DFT results

Compound; Symmetry; System; Method; Result; lab value
anatase (TiO2); -; selenium at the titanium position, 1/10 substitution; HSE06; "calculated max. energy gap near EF 3.283 eV; calculated energy of the lowest unoccupied state relative to the highest occupied state 3.283 eV"; undoped TiO2 (anatase, I41/amd): band gap = 3.2 eV
Ta9Co2S6; P-62m; Ni substituting for Co, 1 in 4; r2SCAN+rVV10; substitution energy E_sub -0.24 eV; -
monoclinic PdIn; C2/m; -; r2SCAN+rVV10; D(E) averaged from about 0.4 eV below to about 0.4 eV above EF 0.347 states/eV per atom; -
tetragonal Y5PtS4; I4/mmm; -; vdW-DF-cx; D(E) averaged from about 0.2 eV below to about 0.2 eV above EF 0.510 states/eV per atom; -